{"compound": "AsRuSe", "space_group": "P21/c, #14", "system": "(001) surface plane, 8.5 Å thick layer", "method": "DFT-HSE06", "computed band gap [eV]": 0.0}
{"compound": "Ni5O8", "space_group": "C2/m, #12", "system": "(100) surface plane, 4.5 Å thick layer", "method": "DFT-r2SCAN", "remark": "not the ground state", "magnetic moment per atom [μ_B/atom]": 0.3}